First-principles data

- ordered Hf0.5Zr0.5O2 (space group Pc), substitutional N impurity at the O site, polar orthorhombic phase, Hf and Zr in alternate (001) planes, charge +2, spin 1/2, on the O site with 2 Hf and 1 Zr at a mean 2.11 Å, about C1 symmetry, nucleus: Zr with 6 O at 2.05 to 2.23 Å and 1 N at 2.22 Å, 2.22 Å from the atom with the most spin: DD-PBE0 on HSE06 geometries quadrupolar coupling constant of ⁹¹Zr 24.9 MHz, Voronoi atomic spin population ρ -0.008 electrons
- monoclinic zirconium dioxide (space group P2_1/c), substitutional As impurity at the Zr site, charge -2, spin 1/2, about C1 symmetry, nucleus: Zr with 7 O at 2.06 to 2.28 Å, 3.16 Å from the atom with the most spin: DD-PBE0 on HSE06 geometries (remark: this charge is never the stable one) quadrupolar coupling constant of ⁹¹Zr -21.5 MHz, Voronoi atomic spin population ρ 0.014 electrons